DFT results

Task: estimate the rev-vdW-DF2 result for the band of the Si-O stretch of OH bonded to Si (mixed with the bend of OH bonded to Si; motion of the slab's own bonds; 5 modes per cell) at the reacting site before the step O-H* + SiH3(NiPr2) → O-SiH3* + HNiPr2 on low-cristobalite SiO<sub>2</sub>(101) (single-silanol coverage: 4.9 nm⁻²) (1.6 nm² cell) (remark: such values missed their lab check in r2SCAN+rVV10).
Answer: harmonic wavenumber (intensity-weighted mean) 894 cm-1

Task: estimate the r²SCAN+rVV10 result for the band of the antisymmetric N-H stretch of weakly hydrogen-bonded NH2 bonded to Si (one mode per cell) at the reacting site after the step N-H* + N-HfCl3* → (N)2HfCl2* + HCl (earlier: HfCl4 binds at N-H and loses Cl as HCl) on (0001) face of beta-Si<sub>3</sub>N<sub>4</sub> carrying 6.0 NH<sub>2</sub> sites and 6.0 NH sites per nm² (1.5 nm² cell) (remark: such values missed their lab check in r2SCAN+rVV10; the product may have lower forms).
Answer: harmonic wavenumber 3639 cm-1 and harmonic wavenumber with D in place of H 2681 cm-1

Task: estimate the rev-vdW-DF2 result for the band of the rock of CH3 bonded to C (mixed with the rock of CH2 bonded to C and N; the lower in wavenumber of 2 such; 2 modes per cell) at the reacting site after the step N-H* + Hf(NEtMe)4 → N-Hf(NEtMe)3* + HNEtMe on silicon (100)-(2×1) surface with one NH<sub>2</sub> group and one hydrogen atom per dimer and the groups lined up on one side of the row (1.2 nm² cell) (remark: the product may have lower forms).
Answer: harmonic wavenumber (intensity-weighted mean) 768 cm-1

Q: What does RPBE at r²SCAN's lattice give for F on O's site next to Si on Hf's site in HfO2 (Pca21) (charge +1, at a 3-fold site of O, C1 symmetry, local vibrational mode: the 3rd highest of 3, mostly of atoms other than the defect's Si and F) (remark: its lab check passed, but had no case like this)?
A: The harmonic wavenumber is 834 cm-1.

Task: estimate the rev-vdW-DF2 result for the band of the C-C stretch of CH bonded to two C and Mo (mixed with the bend of CH bonded to two C and Mo; bend of CH bonded to two C and two Mo; the 3rd highest in wavenumber of 3 such; one mode per cell) at the reacting site after the step aniline → NHPh* + H* (aniline dissociates at a bond to H) on bare Mo(110) (1.1 nm² cell) (remark: such values missed their lab check in r2SCAN+rVV10; the product may have lower forms).
Answer: harmonic wavenumber 966 cm-1